* IrSnSe4 (space group C2/m), atomically thin sheet, 2 monolayers: HSE06+D3(BJ) calculated VBM–CBM gap 0.00 eV
* BaAg2Bi2 (space group P4/nmm): PBEsol (remark: without LO-TO splitting) maximum zone-center phonon frequency (no LO-TO splitting) 144 cm^-1
* AgNCO (space group P2_1/m), N-site Se (Se_N), 1 of 12 replaced: HSE06+D3(BJ) (remark: doubtful: it includes the strain energy of another functional's geometry) substitution energy 2.85 eV
* Sr6PtBi2 (space group P-62m): r2SCAN a 8.889 angstrom, c 4.807 angstrom, crystallographic density D_x 5.749 g cm⁻³, mean distance to the closest neighbouring atom 3.400 angstrom, separation of the closest pair of atoms 3.225 angstrom
* RhAuCuZn (space group F-43m), (110) surface, 4.3 Å film: PBEsol N(E) within ~0.2 eV of E_F 0.558 states/eV per atom
* In2Ga4TeS3Se2 (space group Cm): PET-OMat-S+D3(BJ) (machine-learned potential) average volume per atom 25.4 Å^3/atom
* Mg4Hf4Sb3As (space group Amm2): PET-OMat-S (machine-learned potential) average volume per atom 22.6 Å^3/atom
* HfZr4Se10 (space group C2/m), neutral interstitial Se (Se_i), relative to the pure elements, supercell of 30 atoms: r2SCAN+D3(BJ)-ATM energy of formation 1.46 eV
* MnCoPtAl (space group F-43m), (110) surface, 6.3 Å slab: LDA (VWN) (remark: doubtful) spin polarization near the Fermi level -14.92 %
* IrCuIn4 (space group Fmmm), neutral In-on-Ir antisite (In_Ir), cell size N_atoms = 24: AM05 N(E) within ~0.4 eV of E_F 0.449 states/eV per atom
* Ti5RuAlC3 (space group R3m), C-site N (N_C) (site 3 of 3), 1 of 12 replaced: r2SCAN substitution energy -2.07 eV
* Ca2BN2F (space group Pnma), B-site Si (Si_B), 1 of 8 replaced: r2SCAN+rVV10 M_tot per cell 1 μB, largest atomic spin magnetic moment 0.151 μB
* BaTiO3 (BTO) (space group C2/c), (001) surface, 8.9 Å slab: r2SCAN CBM depth below vacuum 1.51 eV [expt.: BaTiO3 (phase not stated): electron affinity = 3.82 eV (conduction band minimum relative to vacuum)]
* Ca2BeN2 (space group I4/mmm), N-site O (O_N), 1 of 10 replaced: PBEsol (remark: doubtful) M_tot per cell 0.334 μB, largest atomic spin magnetic moment 0.008 μB
* V3W3Ge2 (space group R32), (10-10) surface, 9.8 Å slab: vdW-DF3-opt2 work function Φ 4.50 eV
* MgLaCuZn (space group F-43m), Ag substituting for Mg, 1 in 8: optB88-vdW N(E) within ~0.4 eV of E_F 0.521 states/eV per atom
* YRh3B2 (space group P6/mmm), B-site S (S_B), 1 of 12 replaced: r2SCAN substitution energy 0.00 eV
* AuIn8 (space group I4/mmm), (100) surface, 14.7 Å slab: PBEsol calculated VBM–CBM gap 0.00 eV
* MnPdPt4 (space group C2/m): r2SCAN (remark: not the ground state) average distance from Pt to its 12 nearest neighbors 2.775 angstrom, average distance from Pd to its 12 nearest neighbors 2.772 angstrom
* PbTi2O5 (space group Pmmn), (100) surface, 3.7 Å slab: HSE06 IP 7.39 eV
* NaO2Cl (space group C2/c), (001) surface, 11.4 Å slab: SevenNet-0 (machine-learned potential) surface energy 0.17 J m⁻²
* TiRhSi, slab model of the (100) surface, thickness ~12 Å, Hf replacing the outermost Ti atoms: PBEsol mean distance to the closest neighbouring atom 2.441 angstrom, thickness between the outermost atoms 11.66 angstrom, nearest-neighbor distance between a substituted site and the rest of the film 2.642 angstrom
* HfTa4Si3 (space group I4/mcm), (100) surface, 10.0 Å film: HSE06 (remark: doubtful: it includes the strain energy of another functional's geometry) surface energy 2.68 J m⁻²
* Ba2GaSn6 (space group Fm-3m), (110) surface, 10.8 Å slab: optB88-vdW N(E) within ~0.2 eV of E_F 0.595 states/eV per atom
* Rb2AgCl7 (space group C2/m), (010) surface, 10.3 Å slab: r2SCAN+rVV10 surface energy 0.23 J m⁻²
* TiS2 (titanium disulfide) (space group I4_1/amd), Ti-site Sb (Sb_Ti), 1 of 8 replaced: MACE-MPA-0 (machine-learned potential) substitution energy 3.30 eV
* Y2TeSe (space group R3m), neutral Te-on-Se antisite, 28-atom cell: r2SCAN (remark: doubtful: the average over energy may be far from the value at the Fermi level itself, and can even change the other way) N(E) within ~0.4 eV of E_F 0.343 states/eV per atom
* PbN3Cl (space group P2_1/m), neutral missing N atom (v_N) (site 3 of 3), cell size N_atoms = 40: mBEEF M_tot per cell 1 μB, largest atomic spin magnetic moment 0.271 μB
* half-Heusler VRuSb (space group F-43m), (110) surface, 10.6 Å slab: r2SCAN+rVV10 surface energy 2.08 J m⁻²
* CaLa2Si2 (space group P4/mbm), neutral Si vacancy, 30-atom cell, from the pure elements: LDA (remark: doubtful: it includes the strain energy of another functional's geometry) energy of formation 2.33 eV
* La2AgGa2 (space group C2/m), neutral B at an interstitial site (B_i), cell size N_atoms = 30: PBEsol N(E) within ~0.4 eV of E_F 0.769 states/eV per atom
* Ga3AlP3Sb (space group R3m), (11-20) surface, 6.0 Å slab: r2SCAN CBM depth below vacuum 4.86 eV